Compound, Functional, Remark, n-type Schottky barrier [eV], p-type Schottky barrier [eV]
Pm-3n W(100) contact on Pmc2_1 ScAlN2(010) [wurtzite (10-10)], r2SCAN+rVV10 with HSE06 band edges, this method failed a lab check: a barrier's change between two metals on one substrate, 1.81, 2.40
Fm-3m Al(111) on I-42d CuBSe2(110), r2SCAN+rVV10 with HSE06 band edges, this method failed a lab check: a barrier's change between two metals on one substrate, 1.56, 0.787
P6/mmm YSi2(10-11) contact on Pnna GeAsSe(001), r2SCAN+rVV10 with HSE06 band edges, this method failed a lab check: a barrier's change between two metals on one substrate, 0.528, 1.75
"Fm-3m HoAs(100) on P3121 Te(10-10), fit 2", r2SCAN+rVV10 with HSE06 band edges, this method failed a lab check: a barrier's change between two metals on one substrate; 4f levels left out, 0.208, 0.203
Cmcm ZrSi(010) contact on R-3m CuAlO2(01-12), r2SCAN+rVV10 with HSE06 band edges, this method failed a lab check: a barrier's change between two metals on one substrate, 1.91, 1.58
Pm-3m YPd3(100) contact on Pa-3 RuSe2(100), r2SCAN+rVV10 with HSE06 band edges, this method failed a lab check: a barrier's change between two metals on one substrate, -0.108, 1.33
P2_1/m ZrTe3(10-1) contact on Pnma NaMgF3(010), r2SCAN+rVV10 with HSE06 band edges, this method failed a lab check: a barrier's change between two metals on one substrate, 4.63, 4.98
P42/mnm MoO2(101) on C2/c Ta2O5(100), r2SCAN+rVV10 with HSE06 band edges, this method failed a lab check: a barrier's change between two metals on one substrate, 1.28, 3.41
Fm-3m Pt(100) contact on Pc Ag2ZnSiO4(010), r2SCAN+rVV10 with HSE06 band edges, this method failed a lab check: a barrier's change between two metals on one substrate, 0.736, 1.44
Cmcm ZrSi2(010) on P-3c1 Mg4Nb2O9(0001), r2SCAN+rVV10 with HSE06 band edges, this method failed a lab check: a barrier's change between two metals on one substrate, 0.584, 4.66
P-3m1 PtTe2(0001) contact on Pmn2_1 Cu3AsS4(010), r2SCAN+rVV10 with HSE06 band edges, this method failed a lab check: a barrier's change between two metals on one substrate, 0.212, 0.758
P6_3/mmc Co(10-10) contact on P-3m1 La2O2S(01-11), r2SCAN+rVV10 with HSE06 band edges, this method failed a lab check: a barrier's change between two metals on one substrate, 1.30, 2.78
P6_3/mmc C(0001) contact on P-3m1 PtS2(0001), r2SCAN+rVV10 with HSE06 band edges, this method failed a lab check: a barrier's change between two metals on one substrate, 0.252, 0.948
SnS monolayer contacted by IrO2(110), r2SCAN+rVV10 with HSE06 band edges, "the sheet didn't stay whole; this method failed a lab check: a barrier's change between two contacts, against spectra", 1.10, 1.04
Im-3m V(110) contact on C2/m Al2O3(100), r2SCAN+rVV10 with HSE06 band edges, this method failed a lab check: a barrier's change between two metals on one substrate, 1.93, 4.71
Pnma NiSi(001) on Cmc21 Si2N2O(110), r2SCAN+rVV10 with HSE06 band edges, this method failed a lab check: a barrier's change between two metals on one substrate, 3.77, 2.88